r²SCAN gives Ca3SbN in Pm-3m a me* (DOS) of 0.53 m_0, a 300 K effective density of conduction-band states NC of 9.7e+18 cm⁻³, an energy separation between the two lowest conduction bands of 0.00 eV, a hole effective mass mp* of 0.32 m_0, a valence band DOS mass of 0.61 m_0 and an effective density of states in the valence band at room temperature of 1.2e+19 cm⁻³.

r²SCAN gives Y4Ba3O9 in R32 a me* (DOS) of 1.0 m_0, a 300 K effective density of conduction-band states NC of 2.5e+19 cm⁻³, an energy separation between the two lowest conduction bands of 0.89 eV, a hole effective mass mp* of 4.7 m_0, a valence band DOS mass of 4.3 m_0 and an effective density of states in the valence band at room temperature of 2.3e+20 cm⁻³.

r²SCAN predicts that AgCs2F3 in C2/c has a me* (DOS) of 0.66 m_0, a 300 K effective density of conduction-band states NC of 1.3e+19 cm⁻³, an energy separation between the two lowest conduction bands of 1.77 eV, a hole effective mass mp* of 21 m_0, a valence band DOS mass of 17 m_0 and an effective density of states in the valence band at room temperature of 1.8e+21 cm⁻³.

r²SCAN gives RhPdLiF6 in P-31c a me* (DOS) of 23 m_0, a 300 K effective density of conduction-band states NC of 2.8e+21 cm⁻³, a separation between the lowest conduction band and the next one of the same spin of 0.00 eV, a hole effective mass mp* of 10 m_0, a valence band DOS mass of 20 m_0 and an effective density of states in the valence band at room temperature of 2.2e+21 cm⁻³.

r2SCAN+rVV10 gives Tl2HgUS4 in P2/m a me* (DOS) of 3.3 m_0, a 300 K effective density of conduction-band states NC of 1.5e+20 cm⁻³, an energy separation between the two lowest conduction bands of 0.01 eV, a hole effective mass mp* of 1.3 m_0, a valence band DOS mass of 2.6 m_0 and an effective density of states in the valence band at room temperature of 1.1e+20 cm⁻³.

r²SCAN predicts that AuCdO2 in P-1 has a me* (DOS) of 0.79 m_0, a 300 K effective density of conduction-band states NC of 1.8e+19 cm⁻³, an energy separation between the two lowest conduction bands of 1.77 eV, a hole effective mass mp* of 1.5 m_0, a valence band DOS mass of 1.7 m_0 and an effective density of states in the valence band at room temperature of 5.6e+19 cm⁻³.

r²SCAN gives Tm2HoRb3O6 in C2/m a me* (DOS) of 1.3 m_0, a 300 K effective density of conduction-band states NC of 3.7e+19 cm⁻³, an energy separation between the two lowest conduction bands of 0.95 eV, a hole effective mass mp* of 2.1 m_0, a valence band DOS mass of 6.8 m_0 and an effective density of states in the valence band at room temperature of 4.4e+20 cm⁻³.

r2SCAN+U predicts that Tutton salt Tl2Ni(SO4)2·6H2O has a me* (DOS) of 3.5 m_0, a 300 K effective density of conduction-band states NC of 1.6e+20 cm⁻³, a separation between the lowest conduction band and the next one of the same spin of 0.00 eV, an energy of the opposite-spin conduction band minimum above the CBM of 0.29 eV, a hole effective mass mp* of 8.2 m_0 and a valence band DOS mass of 8.3 m_0.

r2SCAN+rVV10 predicts that C20H10O18Sm2 in P-1 has a me* (DOS) of 6.2 m_0, a 300 K effective density of conduction-band states NC of 3.9e+20 cm⁻³, an energy separation between the two lowest conduction bands of 0.13 eV, a hole effective mass mp* of 12 m_0, a valence band DOS mass of 11 m_0 and an effective density of states in the valence band at room temperature of 9.1e+20 cm⁻³.

r2SCAN+rVV10 predicts that Cs2O in P-3m1 has a me* (DOS) of 0.39 m_0, a 300 K effective density of conduction-band states NC of 6.1e+18 cm⁻³, an energy separation between the two lowest conduction bands of 2.11 eV, a hole effective mass mp* of 1.8 m_0, a valence band DOS mass of 5.6 m_0 and an effective density of states in the valence band at room temperature of 3.4e+20 cm⁻³.

r2SCAN+rVV10 predicts that C30H22Cl2CuN2O12 in P-1 has a me* (DOS) of 14 m_0, a 300 K effective density of conduction-band states NC of 1.3e+21 cm⁻³, a separation between the lowest conduction band and the next one of the same spin of 0.28 eV, an energy of the opposite-spin conduction band minimum above the CBM of 0.27 eV, a valence band DOS mass of 13 m_0 and an effective density of states in the valence band at room temperature of 1.2e+21 cm⁻³.

r²SCAN gives PbLi2P2O7 in R32 a me* (DOS) of 4.1 m_0, a 300 K effective density of conduction-band states NC of 2.1e+20 cm⁻³, an energy separation between the two lowest conduction bands of 0.64 eV, a hole effective mass mp* of 3.3 m_0, a valence band DOS mass of 3.2 m_0 and an effective density of states in the valence band at room temperature of 1.4e+20 cm⁻³.